{"compound": "Ti3Ni2Ir", "space_group": "Cmmm, No. 65", "method": "DFT (r2SCAN)", "plasma frequency [eV]": 3.16, "rms Fermi velocity [×10⁵ m/s]": 2.87, "resistivity times mean free path [×10⁻¹⁶ Ω m²]": 14.9, "lowest plasma frequency [eV]": 2.29, "highest plasma frequency [eV]": 4.25, "resistivity times mean free path along best axis [×10⁻¹⁶ Ω m²]": 8.25}
{"compound": "Mn2Ni9Sn", "space_group": "P4/mmm", "method": "DFT (r2SCAN)", "plasma frequency [eV]": 4.73, "rms Fermi velocity [×10⁵ m/s]": 4.36, "resistivity times mean free path [×10⁻¹⁶ Ω m²]": 11.7, "lowest plasma frequency [eV]": 4.60, "highest plasma frequency [eV]": 4.79, "resistivity times mean free path along best axis [×10⁻¹⁶ Ω m²]": 10.8}
{"compound": "Rh2Al9", "space_group": "P2_1/c, No. 14", "method": "DFT (r2SCAN)", "plasma frequency [eV]": 3.40, "rms Fermi velocity [×10⁵ m/s]": 5.66, "resistivity times mean free path [×10⁻¹⁶ Ω m²]": 26.3, "lowest plasma frequency [eV]": 2.66, "highest plasma frequency [eV]": 4.06, "resistivity times mean free path along best axis [×10⁻¹⁶ Ω m²]": 19.7}
{"compound": "Tl2Cu2PuSe4", "space_group": "C2/m, No. 12", "method": "r2SCAN+rVV10", "plasma frequency [eV]": 0.67, "rms Fermi velocity [×10⁵ m/s]": 1.04, "resistivity times mean free path [×10⁻¹⁶ Ω m²]": 164, "lowest plasma frequency [eV]": 0.06, "highest plasma frequency [eV]": 1.06, "resistivity times mean free path along best axis [×10⁻¹⁶ Ω m²]": 75.1}
{"compound": "Ba3Zn4Al4", "space_group": "I-43m, No. 217", "method": "DFT (r2SCAN)", "plasma frequency [eV]": 3.48, "rms Fermi velocity [×10⁵ m/s]": 4.93, "resistivity times mean free path [×10⁻¹⁶ Ω m²]": 21.1}
{"compound": "Sc3TiGa12", "space_group": "P4/mmm, No. 123", "method": "DFT (r2SCAN)", "plasma frequency [eV]": 5.61, "rms Fermi velocity [×10⁵ m/s]": 7.23, "resistivity times mean free path [×10⁻¹⁶ Ω m²]": 12.6, "lowest plasma frequency [eV]": 5.47, "highest plasma frequency [eV]": 5.68, "resistivity times mean free path along best axis [×10⁻¹⁶ Ω m²]": 12.2}
{"compound": "BiSb (bismuth antimonide)", "space_group": "R-3m, No. 166", "method": "r2SCAN+rVV10", "plasma frequency [eV]": 1.68, "rms Fermi velocity [×10⁵ m/s]": 7.66, "resistivity times mean free path [×10⁻¹⁶ Ω m²]": 137, "lowest plasma frequency [eV]": 1.60, "highest plasma frequency [eV]": 1.84, "resistivity times mean free path along best axis [×10⁻¹⁶ Ω m²]": 112}
{"compound": "Cu7Ag", "space_group": "Fmmm, No. 69", "method": "DFT (r2SCAN)", "plasma frequency [eV]": 8.67, "rms Fermi velocity [×10⁵ m/s]": 11.2, "resistivity times mean free path [×10⁻¹⁶ Ω m²]": 7.46, "lowest plasma frequency [eV]": 8.39, "highest plasma frequency [eV]": 8.85, "resistivity times mean free path along best axis [×10⁻¹⁶ Ω m²]": 7.14}